Compound  Case  Functional  Remark  Energy change from the isolated neutral site and gaseous H2 to the initial state [eV]  ΔETS vs. neutral site + H2(g) [eV]  EFS − E(site⁰) − E(H2, gas) [eV]
normal Si–N bond at the polar-face nitrided SiO2/4H-SiC interfaces  1.6 Å into the amorphous SiO2 from interface 1, the Si face, (0001), of 4H-SiC against nitrided SiO2, total charge 0, reaction: Si-N + H2 → Si-H + H-N  r2SCAN+rVV10  one path at one site in one model; may include a change elsewhere in the stack; not checked against measurements  -0.09  2.13  0.80